Q: What does vdW-DF3-opt1 give for a (010) slab of WSi2C3 (thickness: approx. 14 Å, indexing: ordered cell, substitution: Sn for outermost C)?
A: The E_vac − EF is 4.18 eV.

Q: What does r2SCAN+D3(BJ)-ATM give for a sheet of Zr3TiS8?
A: The E_vac − E_CBM is 5.60 eV.

Q: What does BEEF-vdW give for a neutral Sc-on-Zn antisite (site 2 of 3) in Sc6Zn5Si (Cmmm) (36-atom cell)?
A: The electronic density of states near the Fermi level (within about 0.4 eV) is 0.878 states/eV per atom.

Q: What does r2SCAN give for Ti substituting for V in LiVN2 (I-42d) (1 in 10)?
A: The net spin magnetic moment per cell is 1 μB and the largest local magnetic moment (spin contribution) is 0.059 μB.

Task: estimate the EAM (force field) result for TiTaMo4 (Cmmm) (remark: without LO-TO splitting).
Answer: highest-frequency Γ mode without LO–TO splitting 283 cm^-1

Q: What does r2SCAN+SOC give for LaPd2GeSb (P4/nmm)?
A: The electronic density of states near the Fermi level (within about 0.2 eV) is 0.393 states/eV per atom.

Q: What does vdW-DF2 give for a Si atom occupying an Al lattice site (site 2 of 3) in InAl3P4 (Pm) (substituted fraction x = 1/12)?
A: The calculated largest gap near EF is 1.634 eV and the calculated gap between the highest occupied and lowest unoccupied levels is 0.000 eV.

Q: What does PBEsol give for Y3ScC2Se2 (P3m1)?
A: The min. optical phonon freq. at Γ (imag. as negative) is 75.00 cm^-1.

Task: estimate the vdW-DF3-opt1 result for the (10-10) surface of La3In2Ge (P-3m1) (4.7 Å film) (remark: doubtful: it includes the strain energy of another functional's geometry).
Answer: γ_surf 1.02 J/m2

Q: What does PBEsol give for Y3Sn4 (Cmcm)?
A: The ΔEf is -0.77 eV per atom.

Task: estimate the r2SCAN result for AgBiOSe (P4/nmm).
Answer: me* 0.19 mₑ

Q: What does HSE06 give for a (001) slab of V2W5 (≈14-Å-thick layer, film plane {310} in the underlying cubic frame, outermost W exchanged for Mo)?
A: The E_vac − EF is 3.67 eV.